DFT results

Calculations on rock-salt ZnO (Fm-3m) with DFT-PBE yield a mean electronic relative permittivity of 5.550. When ZnO (P63mc) is measured, the electronic permittivity is 3.7 (optical frequencies).

With DFT-PBEsol, we obtain for In<sub>2</sub>GaAlO<sub>6</sub> (P-6m2) (+1% biaxial strain in the (0001) plane) a mean electronic relative permittivity of 4.438.

Calculations on K4CdP2 (R-3m) (+1.6% uniaxial strain along [11-20], other dimensions held) with DFT-r2SCAN (remark: doubtful) yield a mean electronic relative permittivity of 4.460 and a long-wavelength refractive index (mean over directions) of 2.112.

With DFT-PBE, we obtain for ZnSiCl<sub>6</sub> (R-3) a mean electronic relative permittivity of 4.164, a long-wavelength refractive index (mean over directions) of 2.041 and a birefringence (extraordinary less ordinary index) of 0.088.

Calculations on strontium hafnate (P4mm) with DFT-PBEsol yield a mean electronic relative permittivity of 4.418, a long-wavelength refractive index (mean over directions) of 2.102 and a birefringence (extraordinary less ordinary index) of -0.002.

With DFT (LDA), we obtain for Li2ZrN2 (P-3m1) a mean electronic relative permittivity of 7.689, a long-wavelength refractive index (mean over directions) of 2.773 and a birefringence (extraordinary less ordinary index) of -0.628.

Calculations on Al<sub>4</sub>AsSb<sub>3</sub> (P-4m2) with DFT-PBE (remark: doubtful) yield a mean electronic relative permittivity of 11.95.

With DFT-PBEsol, we obtain for In<sub>3</sub>AlGa<sub>2</sub>P<sub>6</sub> (P31m) (+1% biaxial strain in the (0001) plane) (remark: doubtful) a mean electronic relative permittivity of 10.35 and a long-wavelength refractive index (mean over directions) of 3.217.